- Zn diffusion along the Σ5 (001) twist grain boundary in fcc Cu: RPBE (remark: the same calculation in r2SCAN missed its lab check) Zn–V pair migration energy along [310] (Cu sites) 0.31 eV, Zn–V pair migration energy along [-130] (Cu sites) 0.29 eV, migration energy of the Zn interstitial or interstitialcy along [310] 0.30 eV, migration energy of the Zn interstitial or interstitialcy along [-130] 0.30 eV